Within r²SCAN, hexagonal barium platinum oxide BaPtO3 (space group P6_3mc) is found to have a formation energy of -1.72 eV/atom.